Simulation summary

rutile TiO2 with 1 Al for Ti and 1 Ta for Ti in 8 formula units, lowest arrangement found, (101) film clamped to the lattice of SnO2, space group P1, the ideal rutile cell's axes by DFT (LDA) (remark: the same calculation in PBEsol on the r2SCAN+rVV10 structure missed its lab check; for one orientation of the dopants) => optical permittivity along a 5.91, optical permittivity along b 5.87, optical permittivity along c 7.32
intermediate (IM) formed from RhCl(CO)2 and SiF2 en route to the insertion product Rh(SiClF2)(CO)2 in the gas phase, spin singlet, original and newly formed bonds coexisting by r2SCAN-D4//ωB97X-D3(BJ) (remark: not checked against measurements) => enthalpy at 298 K relative to the separated reactants -223.7 kJ/mol
wurtzite GaN with In on 33.3% of the cation sites, (0001) film at +3% biaxial strain, one quasi-random Ga32In16N48 cell, uniform polarization reversal through the layered hexagonal structure by r2SCAN+rVV10 => volume per cation site (at the transition state) 24.62 Å³, c/a ratio (at the transition state) 1.454, calculated band gap (at the transition state) 1.3 eV
gas-phase DEA channel Ir(OAc)2 + e⁻ → Ir(OAc)⁻ (rearranged) + OAc by B2GP-PLYP-D3(BJ)//ωB97X-D3(BJ) (remark: not checked against measurements; a ground state's spin is unsure; spin-contaminated) => thermochemical threshold energy at 0 K 3.25 eV
hafnium oxide (Pca21), N substitutional on O paired with the O vacancy (NO–VO), charge 0, spin 1/2, on the O site with 3 Hf at a mean 2.10 Å and the O site with 4 Hf at a mean 2.18 Å, about C1 symmetry, nucleus: O with 4 Hf at 2.13 to 2.29 Å, 2.13 Å from the atom with the most spin by DD-PBE0 on HSE06 geometries (remark: the electron may be partly the host's own) => isotropic ¹⁷O hyperfine coupling a -14.0 MHz, axial ¹⁷O hyperfine coupling b (A∥ = a + 2b) -2.09 MHz, quadrupole coupling eQVzz/h of ¹⁷O -1.16 MHz, net spin on the atom (in its Voronoi cell) 0.014 electrons
diffusion of the interstitial H along the (211) twin boundary in C11b WSi2 by DFT-r2SCAN (remark: not checked against measurements) => segregation energy from the same defect in bulk WSi2 (negative if bound) -0.81 eV
etch reaction of SiH(SiH3)2-SiH3 with NH4⁺/F⁻ (silicon cluster model, Si-Si bond breaking, aqueous), associative route in 1 M pre-associated etchant with 3 extra explicit solvent waters by r2SCAN-D4/SMD//B3LYP-D4 (remark: this method missed its lab check) => Gibbs energy of the product complex relative to the separated reactants (25 °C) -1.6 kJ/mol
gas-phase reaction NbMeF4 → NbF4 + Me by ωB97M(2)//PBE0-D3(BJ) (remark: not checked against measurements) => bond dissociation enthalpy at 298 K 233.7 kJ/mol
methyl-terminated OSG (SiCOH) with Me/Si = 1.0 (Si22C22O33H66 cell), one HF molecule, energetically preferred site in one glass model, centered 1.72 Å from the nearest atom of the unperturbed network, closest approach H–O at 1.62 Å by r2SCAN on r2SCAN+rVV10 geometries (remark: not checked against measurements; the glass is a bond-switching model) => solution energy (from the free gas, negative if bound) -0.40 eV
amorphous In-Ga-Zn-O (In:Ga:Zn = 10:1:1), In atom (neighbours O at 2.14, 2.16, 2.17, 2.18, 2.18 and 2.39 Å; nearest metal Ga at 3.02 Å; 5.08 Å from the defect) at an O vacancy (charge +1; the missing O was bonded to 3 In; nearest metals In at 1.7 Å, In at 2.2 Å, In at 2.3 Å, In at 3.2 Å and In at 3.6 Å) by HSE06 on r2SCAN geometries (remark: not checked against measurements; a learned potential made the glass; this method's Ga and In couplings were 30 to 70% too small in two measured radicals; the isotropic part lacks core polarization; this form is never the stable one in HSE06) => isotropic ¹¹⁵In hyperfine coupling 53.5 MHz, principal ¹¹⁵In hyperfine value (smallest in size) 51.1 MHz, principal ¹¹⁵In hyperfine value (middle in size) 51.5 MHz, principal ¹¹⁵In hyperfine value (largest in size) 57.8 MHz
amorphous In-Zn oxide (In:Zn = 5:1), O atom (bonded to 2 In and 2 Zn; 3.28 Å from the defect) at an O vacancy holding two H (charge +2; as one H on metal and a hydroxyl; the missing O was bonded to 4 In and 1 Zn; nearest metals Zn at 2.0 Å, In at 2.3 Å, In at 2.6 Å, In at 2.7 Å and In at 2.8 Å) by DFT-r2SCAN (remark: such values missed their lab check; a learned potential made the glass; the sign means little, as η is near 1) => quadrupole coupling C_Q of ¹⁷O 1.70 MHz, field-gradient asymmetry η 0.99
wurtzite-type AlN with lutetium substituted on 16.7% of the cation sites, (0001) layer biaxially strained by -1%, one Al40Lu8N48 quasirandom cell, no configurational averaging by r2SCAN+rVV10 => mean Bader charge of Al 2.49 e, mean Bader charge of Lu 1.93 e, mean Bader charge of N -2.40 e
adsorbate-free anatase TiO2(101), etch step PF3(g) → F (on 1 Ti) + PF2 (on 1 O and 1 Ti) (PF3 breaking its P-F bond), in-plane cell area of 1.16 nm² by r2SCAN+rVV10 (remark: charges from the smooth valence density) => total Bader charge of the atoms that came from the gas (at the transition state) -0.03 e, total Bader charge of the atoms that came from the gas (with the products adsorbed) 0.12 e
zinc oxide, Bi substitutional on Zn (BiZn), energetically preferred configuration in each charge state by HSEsol (remark: not checked against measurements) => transition level above valence band (+3/+2) 0.01 eV, pressure coefficient of the transition level's height above the valence band (+3/+2) -35 meV/GPa, pressure coefficient of the transition level's depth below the conduction band (+3/+2) 50 meV/GPa
CH3NCH2* + O* → CH3NCH* + OH* on Cu(111) by harmonic transition-state theory on r2SCAN+rVV10//rev-vdW-DF2 (remark: the same calculation in rev-vdW-DF2 missed its lab check on barriers; a lower minimum lies just before the saddle) => log10 of the forward rate constant in s⁻¹ (200 °C, per site at unit coverages) 5.9, log10 of the forward rate constant in s⁻¹ (300 °C, per site at unit coverages) 7.0, log10 of the forward rate constant in s⁻¹ (400 °C, per site at unit coverages) 7.8
amorphous InGaZnO4 of low density (5.53 g/cm³), Zn atom (bonded to 5 O; 3.94 Å from the defect) at an O vacancy holding one H (charge -1; as H on metal; the missing O was bonded to 2 In and 1 Ga; nearest metals In at 1.4 Å, In at 2.1 Å, Ga at 2.7 Å, Ga at 3.2 Å and Zn at 3.2 Å) by HSE06 on r2SCAN geometries (remark: such values missed their lab check; a learned potential made the glass; it may ionize in a larger cell; metals trap two of the electrons, and in HSE06 such forms are almost never as stable as charge +1) => quadrupole coupling C_Q of ⁶⁷Zn 13.8 MHz
isolated neutral Fe–Fe diatomic system, most stable electronic state found within the spin-unrestricted approach by scalar-relativistic r2SCAN => expectation value of S² (2 Å apart) 20.2
copper dialuminide (I4/mcm), Ni substitutional on Al (NiAl) by LAK + defect scattering theory (remark: not checked against measurements) => residual resistivity in the dilute limit (averaged over directions) 6.38 μΩ cm per at.%
silicon-doped HfO2, antipolar orthorhombic phase (Pbca), dopant concentration 6.25% of cation sites, film constrained in plane to the (111) net of the polar phase, biaxially strained by 0%, own lowest-energy orientation, alloy modeled by one Hf30Si2O64 SQS by r2SCAN+rVV10 => effective coordination number of Si 4.6, mean bond length of Si 1.763 Å, effective coordination number of Hf 6.8, mean bond length of Hf 2.133 Å, effective coordination number of O 3.2, mean bond length of O 2.089 Å
Si segregated at the Σ9 (114)[1-10] symmetric tilt grain boundary in bcc Mo, Mo substitutional site, 1.3 Å off the boundary plane, 1 solute/0.84 nm² by DFT-r2SCAN (remark: this method missed its lab check) => segregation energy from a substitutional site in bulk Mo (negative if bound) -0.55 eV
hydroxylated MgO(111), with 13.1 bridging OH per nm², band of the O-H stretch of weakly hydrogen-bonded OH bonded to three Mg (3 modes per cell) at the reacting site after the step O-H* + SiMe3(NMe2) → O-SiMe3* + HNMe2, simulation cell of 0.9 nm² by r2SCAN+rVV10 (remark: such values missed their lab check in r2SCAN+rVV10; the product may have lower forms) => harmonic wavenumber (intensity-weighted mean) 3940 cm-1, harmonic wavenumber with D in place of H 2867 cm-1
isolated Cu adatom on a pseudomorphic Mo monolayer on Ru(0001) by r2SCAN+rVV10 (remark: the added element's arrangement is assumed) => distance to the nearest Mo atom (at its lowest site) 2.56 Å, height above the clean surface's outermost atom (at its lowest site) 2.02 Å, Bader charge (at its lowest site) -0.19 e, magnitude of its Hirshfeld spin moment (at its lowest site) 0.00 μB, energy in the hcp hollow less that in the fcc hollow -0.062 eV
CuAl (C2/m), off-center N on the Cu site, Cu(4i) site with d_NN = 2.38 Å (to Al), cell angle β = 125° by DFT-PBEsol (remark: not checked against measurements) => formation energy relative to that of N's most stable site (extreme Cu-rich limit, where a native defect costs no energy) 0.01 eV, formation energy relative to that of N's most stable site (extreme Al-rich limit, where a native defect costs no energy) 0.00 eV, formation energy relative to that of N's most stable site (chemical potentials midway between their two extremes) 0.00 eV
an antiparallel bilayer of SnS2 on GaSe in AbbA BaC stacking, sites lettered from the bottom, anions in capitals, strained to a common lattice by rev-vdW-DF2 (remark: not checked against measurements) => electrostatic potential step (vacuum above minus below) -142.4 mV, interlayer shear mode of rigid layers 16.0 cm-1, interlayer breathing mode of rigid layers 29.8 cm-1